formula & symmetry & method & remark & formation enthalpy [eV atom⁻¹] \\
\hline
In$_2$BAlAs$_4$ & R3m & DFT-LDA & doubtful: it includes the strain energy of another functional's geometry & 0.0 \\
LaZnInGa$_2$ & Imm2 & BLYP & - & -0.4 \\